When VMoS₂Se₂ (P-6m2) ((0001)-plane biaxial strain: +1.6%) is calculated with PBE+D3(BJ), the N(E) within ~0.2 eV of E_F is 0.207 states/eV per atom, the spin polarization near the Fermi level is -20.15 %, the highest spin moment of any atom is 0.855 μ_B, the ΔE vs. the undeformed cell is 6.043 meV atom⁻¹ and the average of the two in-plane principal stresses (tension taken as positive) is 3.362 GPa.

When 1T-PtSe₂ (P-3m1) is calculated with DFT-PBEsol, the N(E) within ~0.2 eV of E_F is 0.244 states/eV per atom.

We ran DFT (LDA) on Zr₂CoAg (Amm2) and found that its N(E) within ~0.2 eV of E_F is 0.860 states/eV per atom and its mean magnitude of the group velocity on the Fermi surface is 2.154 10⁵ m/s.

We ran DFT (LDA) on diamond-cubic Sn and found that its N(E) within ~0.2 eV of E_F is 0.065 states/eV per atom.

We ran rev-vdW-DF2 on CuZr (Cmcm) ((100)-plane biaxial strain: +1.5%) and found that its N(E) within ~0.2 eV of E_F is 0.987 states/eV per atom, its mean magnitude of the group velocity on the Fermi surface is 2.368 10⁵ m/s, its ΔE vs. the undeformed cell is 4.117 meV atom⁻¹ and its average of the two in-plane principal stresses (tension taken as positive) is 2.412 GPa.

We ran DFT-PBE on hexagonal FeSe (P63/mmc) (+0.75% biaxial strain in the (0001) plane) and found that its N(E) within ~0.2 eV of E_F is 1.090 states/eV per atom, its mean magnitude of the group velocity on the Fermi surface is 3.029 10⁵ m/s, its spin polarization near the Fermi level is -42.83 %, its highest spin moment of any atom is 2.337 μ_B, its ΔE vs. the undeformed cell is 0.845 meV atom⁻¹ and its average of the two in-plane principal stresses (tension taken as positive) is 1.130 GPa.

When InGaSe₂Te (R3m) is calculated with PBE+D3(BJ), the N(E) within ~0.2 eV of E_F is 0.264 states/eV per atom.

When Si₂GeSn (R3m) (+3% [11-20]/[0001] shear strain) is calculated with DFT-PBE, the N(E) within ~0.2 eV of E_F is 0.066 states/eV per atom, the ΔE vs. the undeformed cell is 2.617 meV atom⁻¹ and the shear stress τ is 1.116 GPa.

When TiZr2Se6 (Immm) is calculated with WC, the N(E) within ~0.2 eV of E_F is 0.593 states/eV per atom, the spin polarization near the Fermi level is 64.79 % and the highest spin moment of any atom is 0.578 μ_B.

When Ca₂CoAg (P4/mmm) is calculated with revPBE, the N(E) within ~0.2 eV of E_F is 1.139 states/eV per atom, the mean magnitude of the group velocity on the Fermi surface is 2.325 10⁵ m/s, the spin polarization near the Fermi level is -67.98 % and the highest spin moment of any atom is 1.276 μ_B.

We ran DFT (LDA) on LiAl (Fd-3m) (constrained to the LiIn lattice) and found that its N(E) within ~0.2 eV of E_F is 0.237 states/eV per atom and its mean magnitude of the group velocity on the Fermi surface is 5.795 10⁵ m/s.

When FePd (P-6m2) is calculated with revTPSS, the N(E) within ~0.2 eV of E_F is 0.917 states/eV per atom, the mean magnitude of the group velocity on the Fermi surface is 3.421 10⁵ m/s, the spin polarization near the Fermi level is -70.07 % and the highest spin moment of any atom is 2.865 μ_B. In experiments on FePd (CuAuI type, P4/mmm), the ordered moment is 2.85 μB (for Fe).

When PdAg₃Cu₂Sn₂ (Pm) is calculated with DFT-PBE, the N(E) within ~0.2 eV of E_F is 0.305 states/eV per atom.

When Ti4Al2CN (P-3m1) is calculated with SCAN, the N(E) within ~0.2 eV of E_F is 0.423 states/eV per atom.

We ran DFT-PBEsol on WMoO6 (P4/mmm) (remark: doubtful) and found that its N(E) within ~0.2 eV of E_F is 0.094 states/eV per atom.

We ran DFT-PBE on a nanosheet of TiHfPTe₂ and found that its N(E) within ~0.2 eV of E_F is 0.440 states/eV per atom.